First-principles data

According to PBEsol, the (211) Nb₄CoSi surface (P4/mcc, No. 124) (no spin) has a surface energy γ of 2.63 J/m^2. At the r²SCAN level, NaLuTi₂O₆ (Pmn2₁, No. 31) shows a ΔHf of -3.30 eV/atom.